Simulation summary

- Pt<sub>4</sub>Si<sub>3</sub>Ge<sub>5</sub> (P-43m): TPSS (remark: doubtful) energy relative to the composition-weighted average of PtSi<sub>2</sub> and PtGe<sub>2</sub> in their Fm-3m forms 28.39 meV per atom